Calculated properties

Q: What does r2SCAN meta-GGA give for Heusler CuRh₂Sn?
A: The enthalpy of formation is -0.37 eV atom⁻¹.

Task: estimate the r2SCAN+rVV10 result for AgCe₂Na₃Se₆ (#12).
Answer: enthalpy of formation -1.48 eV atom⁻¹

Task: estimate the r2SCAN meta-GGA result for CaLi₂Nb₂O₇ (#44).
Answer: enthalpy of formation -2.89 eV atom⁻¹

Q: What does r2SCAN+rVV10 give for I₃Rb₂Tl (#12)?
A: The enthalpy of formation is -1.37 eV atom⁻¹.

Task: estimate the r2SCAN meta-GGA result for CoIr₆Ni₅ (#71).
Answer: enthalpy of formation 0.05 eV atom⁻¹

Q: What does r2SCAN meta-GGA give for BNiRh₂ (#62)?
A: The enthalpy of formation is -0.22 eV atom⁻¹.

Q: What does r2SCAN+U give for MnO₈P₂Sr (#2)?
A: The enthalpy of formation is -2.52 eV atom⁻¹.

Q: What does r2SCAN meta-GGA give for ordered Hf₁.₅Zr₀.₅Co (#26)?
A: The enthalpy of formation is -0.21 eV atom⁻¹.

Task: estimate the r2SCAN meta-GGA result for CoNaS₂ (#164).
Answer: enthalpy of formation -0.84 eV atom⁻¹

Task: estimate the r2SCAN+U+rVV10 result for TlVI4 (P-1).
Answer: enthalpy of formation -0.58 eV atom⁻¹

Q: What does r2SCAN meta-GGA give for In₅MgSc₆ (#71)?
A: The enthalpy of formation is -0.47 eV atom⁻¹.

Task: estimate the r2SCAN meta-GGA result for CaPtSn₃ (#107).
Answer: enthalpy of formation -0.54 eV atom⁻¹

Q: What does r2SCAN+rVV10 give for C12H7CuF5N (P-1)?
A: The enthalpy of formation is -0.35 eV atom⁻¹.

Q: What does r2SCAN meta-GGA give for CaGa₃LaS₇ (#4)?
A: The enthalpy of formation is -1.46 eV atom⁻¹.

Q: What does r2SCAN meta-GGA give for Au2GaBi2 (C2/m)?
A: The enthalpy of formation is -0.01 eV atom⁻¹.

Task: estimate the r2SCAN meta-GGA result for Au₃Ga₃La (#59).
Answer: enthalpy of formation -0.61 eV atom⁻¹

Task: estimate the r2SCAN+rVV10 result for AgBaPdSb₂ (#119).
Answer: enthalpy of formation -0.70 eV atom⁻¹

Task: estimate the r2SCAN+rVV10 result for Cl₄CsHg₂In (#1).
Answer: enthalpy of formation -1.24 eV atom⁻¹

Task: estimate the r2SCAN+rVV10 result for CeCs₂Cu₂Se₄ (#12).
Answer: enthalpy of formation -1.29 eV atom⁻¹

Q: What does r2SCAN meta-GGA give for CuF₆Rb₂Zn (#123)?
A: The enthalpy of formation is -2.58 eV atom⁻¹.

Q: What does r2SCAN meta-GGA give for Er₃Ru₄Si₁₂ (#64)?
A: The enthalpy of formation is -0.66 eV atom⁻¹.

Q: What does r2SCAN meta-GGA give for Sc5RhCu4 (P4/mmm)?
A: The enthalpy of formation is -0.42 eV atom⁻¹.

Task: estimate the r2SCAN meta-GGA result for O₆ScSr₂Te (#148).
Answer: enthalpy of formation -2.66 eV atom⁻¹

Q: What does r2SCAN meta-GGA give for Mo2Ga (I4/mmm)?
A: The enthalpy of formation is -0.08 eV atom⁻¹.